Task: estimate the r²SCAN result for Sr2Pt2Al [P3_121].
Answer: bulk modulus K 68 GPa

Task: estimate the r²SCAN+rVV10 result for AlZrTe [P4/nmm].
Answer: bulk modulus K 90 GPa

Q: What does r²SCAN+rVV10 give for AlAsI4Br2 [P-1]?
A: The bulk modulus K is 11 GPa.

Q: What does r²SCAN+U give for PdV2O6 [P-1]?
A: The bulk modulus K is 77 GPa.

Task: estimate the r²SCAN result for MnFe7Co3Al [Pmm2].
Answer: bulk modulus K 167 GPa

Q: What does PBEsol give for Ca5LuGe3 [Imm2]?
A: The bulk modulus K is 43 GPa.

Q: What does r²SCAN+U give for LiLa2MoO6 [P21/c]?
A: The bulk modulus K is 102 GPa.

Task: estimate the r²SCAN+U result for Ti11IrO24 [C2].
Answer: bulk modulus K 192 GPa

Q: What does r²SCAN+rVV10 give for BeGa2SnP4 [I-4]?
A: The bulk modulus K is 86 GPa.

Q: What does r²SCAN+rVV10 give for KRhP2O7 [P2_1/c]?
A: The bulk modulus K is 71 GPa.

Q: What does r²SCAN+rVV10 give for Ga10Se13 [R3]?
A: The bulk modulus K is 28 GPa.

Task: estimate the r²SCAN+rVV10 result for Hg11Cd9Te4S16 [P-4].
Answer: bulk modulus K 51 GPa

Task: estimate the r²SCAN+rVV10 result for CsTi3PbBi3 [R-3m].
Answer: bulk modulus K 40 GPa

Q: What does r²SCAN give for MgZnSnO4 [I-42d]?
A: The bulk modulus K is 156 GPa.

Task: estimate the r²SCAN result for HoRh2P2 [P4/nmm].
Answer: bulk modulus K 180 GPa

Task: estimate the r²SCAN result for Co2NiBe3 [P-3m1].
Answer: bulk modulus K 196 GPa

Q: What does PBEsol give for BaY3Pt4 [Pmmn]?
A: The bulk modulus K is 63 GPa.

Q: What does r²SCAN+rVV10 give for silver nitrate [Pbca]?
A: The bulk modulus K is 44 GPa.
Experimentally, it has a bulk modulus of 28.8 GPa.

Task: estimate the r²SCAN result for Zr2Fe2GeSi [Pmn2_1].
Answer: bulk modulus K 144 GPa

Q: What does r²SCAN+rVV10 give for Mg22SnTe24 [P-42m]?
A: The bulk modulus K is 36 GPa.

Q: What does r²SCAN give for VZn [P4/nmm]?
A: The bulk modulus K is 113 GPa.

Task: estimate the r²SCAN+rVV10 result for PdSiSe [Pca21].
Answer: bulk modulus K 121 GPa

Task: estimate the r²SCAN result for Li4Co2Al5 [Cmcm].
Answer: bulk modulus K 57 GPa

Q: What does r²SCAN give for AcW2Si2C [P4/mmm]?
A: The bulk modulus K is 171 GPa.